Calculated properties

1. monoclinic potassium gold chloride K<sub>5</sub>AuCl<sub>4</sub>(100) surface in C2/m, #12, 12.9 Å thick: HSE06 hybrid DFT mean distance to the nearest neighbour 3.086 Å, distance between the film's outermost nuclei 12.41 Å, shortest distance between two atoms 2.936 Å
2. tetragonal Ti-Ir-Co compound Ti<sub>3</sub>IrCo<sub>2</sub>(110) surface in P4/mmm, #123, 8.3 Å thick: DFT (PBEsol) mean distance to the nearest neighbour 2.469 Å, distance between the film's outermost nuclei 6.548 Å, shortest distance between two atoms 2.315 Å
3. Au-Ga compound AuGa<sub>2</sub>, (111) thin film, thickness ≈ 10 Å, Sb substituted for the outermost Ga: DFT (PBEsol) mean distance to the nearest neighbour 2.643 Å, height between the outermost atoms 9.186 Å, distance from a replaced site to the nearest atom of the rest of the film 2.752 Å
4. trigonal barium cobalt fluoride BaCo<sub>2</sub>F<sub>6</sub>(11-20) surface in P-31m, #162, 5.3 Å thick: HSE06 hybrid DFT mean distance to the nearest neighbour 2.021 Å, distance between the film's outermost nuclei 4.337 Å, shortest distance between two atoms 1.889 Å
5. monoclinic Hf-Nb-Mo compound HfNb<sub>6</sub>Mo<sub>2</sub>(001) surface in C2/m, #12, 9.3 Å thick: r2SCAN meta-GGA mean distance to the nearest neighbour 2.691 Å, distance between the film's outermost nuclei 7.835 Å, shortest distance between two atoms 2.554 Å
6. tetragonal Mg-Zr-Rh compound MgZr<sub>2</sub>Rh(110) surface in P4mm, #99, 9.1 Å thick: r2SCAN meta-GGA mean distance to the nearest neighbour 2.767 Å, distance between the film's outermost nuclei 6.908 Å, shortest distance between two atoms 2.591 Å
7. Mg-Mn-Ga compound Mg<sub>6</sub>MnGa<sub>2</sub>, (10-10) thin film, approximately 14 Å thick, indexed in the ordered unit cell, with In on the outermost Ga sites: DFT (PBEsol) mean distance to the nearest neighbour 2.855 Å, height between the outermost atoms 12.13 Å, distance from a replaced site to the nearest atom of the rest of the film 2.897 Å
8. monoclinic WMoSe<sub>2</sub>Te<sub>2</sub> in C2/m, #12, atomically thin sheet, layer count 1: HSE06+D3 mean distance to the nearest neighbour 2.577 Å, height between the outermost atoms 3.462 Å, lattice constant a 3.380 Å, lattice constant b 5.855 Å
9. tetragonal Mg-Hf-Ag compound Mg<sub>4</sub>HfAg<sub>5</sub>(101) surface in P4/mmm, #123, 12.5 Å thick: r2SCAN meta-GGA mean distance to the nearest neighbour 2.830 Å, distance between the film's outermost nuclei 12.26 Å, shortest distance between two atoms 2.781 Å
10. CdZnSe2 in R3m, (11-20) surface, 10.3 Å film: r2SCAN meta-GGA mean distance to the nearest neighbour 2.495 Å, distance between the film's outermost nuclei 9.137 Å, shortest distance between two atoms 2.379 Å
11. orthorhombic zirconium cobalt silicide ZrCoSi(100) surface in Pnma, #62, 6.4 Å thick: r2SCAN meta-GGA mean distance to the nearest neighbour 2.350 Å, distance between the film's outermost nuclei 5.808 Å, shortest distance between two atoms 2.201 Å
12. tetragonal Sc-Ru-Ni compound Sc<sub>3</sub>Ru<sub>2</sub>Ni(110) surface in P4/mmm, #123, 9.0 Å thick: r2SCAN meta-GGA mean distance to the nearest neighbour 2.660 Å, distance between the film's outermost nuclei 6.772 Å, shortest distance between two atoms 2.580 Å
13. vanadium, (0001) thin film, thickness ≈ 11 Å, Mn substituted for the outermost V: DFT (PBEsol) mean distance to the nearest neighbour 2.381 Å, height between the outermost atoms 9.309 Å, distance from a replaced site to the nearest atom of the rest of the film 2.113 Å
14. CaAl2Si2-type BaMg<sub>2</sub>As<sub>2</sub>(11-20) surface, 6.7 Å thick: HSE06 hybrid DFT mean distance to the nearest neighbour 2.760 Å, distance between the film's outermost nuclei 4.620 Å, shortest distance between two atoms 2.603 Å
15. tetragonal Ti-Cu-Zn compound Ti<sub>3</sub>CuZn<sub>2</sub>(110) surface in P4/mmm, #123, 7.8 Å thick: r2SCAN meta-GGA mean distance to the nearest neighbour 2.638 Å, distance between the film's outermost nuclei 5.922 Å, shortest distance between two atoms 2.552 Å
16. tetragonal Ta-Rh-Al compound TaRh<sub>2</sub>Al(110) surface in P4/mmm, #123, 8.1 Å thick: r2SCAN meta-GGA mean distance to the nearest neighbour 2.597 Å, distance between the film's outermost nuclei 6.378 Å, shortest distance between two atoms 2.540 Å
17. Fe5Pt4Ni in Pmmm, (110) surface, 4.3 Å film: DFT (PBEsol) mean distance to the nearest neighbour 2.496 Å, distance between the film's outermost nuclei 2.464 Å, shortest distance between two atoms 2.383 Å
18. Hf5RhSb2 in I4/mcm, (101) surface, 12.2 Å film: r2SCAN meta-GGA mean distance to the nearest neighbour 2.753 Å, distance between the film's outermost nuclei 11.20 Å, shortest distance between two atoms 2.537 Å
19. monoclinic lanthanum copper oxide LaCuO<sub>3</sub>(001) surface in P2<sub>1</sub>/c, #14, 12.5 Å thick: HSE06 hybrid DFT mean distance to the nearest neighbour 1.911 Å, distance between the film's outermost nuclei 11.30 Å, shortest distance between two atoms 1.783 Å
20. rhombohedral palladium rhodium selenide PdRhSe<sub>3</sub>(10-10) surface in R-3, #148, 7.3 Å thick: r2SCAN meta-GGA mean distance to the nearest neighbour 2.411 Å, distance between the film's outermost nuclei 6.172 Å, shortest distance between two atoms 2.318 Å
21. Mg2SeTe in P3m1, (11-20) surface, 8.8 Å film: HSE06 hybrid DFT mean distance to the nearest neighbour 2.581 Å, distance between the film's outermost nuclei 7.360 Å, shortest distance between two atoms 2.489 Å
22. tetragonal SrCuAsF(101) surface in P4/nmm, #129, 11.0 Å thick: r2SCAN meta-GGA mean distance to the nearest neighbour 2.393 Å, distance between the film's outermost nuclei 9.963 Å, shortest distance between two atoms 2.340 Å
23. monoclinic tungsten rhenium sulfide WReS<sub>4</sub> in Cm, #8, atomically thin sheet, thickness of 2 layers: r2SCAN+D3(BJ) mean distance to the nearest neighbour 2.386 Å, height between the outermost atoms 9.399 Å, mean spacing of the layers 6.171 Å
24. rhombohedral SiBiTe<sub>3</sub> in R-3, #148, atomically thin sheet, thickness of 3 layers: HSE06+D3 mean distance to the nearest neighbour 2.599 Å, height between the outermost atoms 18.58 Å, mean spacing of the layers 7.313 Å
25. tetragonal Ti-Cu compound Ti<sub>3</sub>Cu<sub>2</sub>(110) surface in I4/mmm, #139, 4.3 Å thick: r2SCAN meta-GGA mean distance to the nearest neighbour 2.510 Å, distance between the film's outermost nuclei 2.074 Å, shortest distance between two atoms 2.477 Å
26. YAg2Al in Fm-3m, (110) surface, 11.9 Å film: r2SCAN meta-GGA mean distance to the nearest neighbour 2.863 Å, distance between the film's outermost nuclei 9.981 Å, shortest distance between two atoms 2.776 Å
27. monoclinic Hf-Ta compound Hf<sub>2</sub>Ta<sub>3</sub>(001) surface in C2/m, #12, 14.5 Å thick: r2SCAN meta-GGA mean distance to the nearest neighbour 2.793 Å, distance between the film's outermost nuclei 13.89 Å, shortest distance between two atoms 2.660 Å
28. tetragonal Hf-Ta-Mn compound Hf<sub>3</sub>TaMn<sub>4</sub>(110) surface in P4/mmm, #123, 8.7 Å thick: DFT (PBEsol) mean distance to the nearest neighbour 2.593 Å, distance between the film's outermost nuclei 6.772 Å, shortest distance between two atoms 2.512 Å
29. ScAu2Si in Cmcm, (110) surface, 11.1 Å film: r2SCAN meta-GGA mean distance to the nearest neighbour 2.584 Å, distance between the film's outermost nuclei 9.779 Å, shortest distance between two atoms 2.462 Å
30. orthorhombic Cd<sub>3</sub>ZnS<sub>2</sub>Se<sub>2</sub>(010) surface in Amm2, #38, 15.8 Å thick: DFT (PBEsol) mean distance to the nearest neighbour 2.465 Å, distance between the film's outermost nuclei 15.48 Å, shortest distance between two atoms 2.404 Å
31. RbLi2F3 in #71, (1 0 0) surface, 7.7 Å thick film: HSE06 hybrid DFT mean distance to the nearest neighbour 2.017 Å, distance between the film's outermost nuclei 5.986 Å, shortest distance between two atoms 1.796 Å
32. HfTiSnS6 in #146, sheet, 1L: rVV10 mean distance to the nearest neighbour 2.486 Å, height between the outermost atoms 2.910 Å, lattice constant a 6.288 Å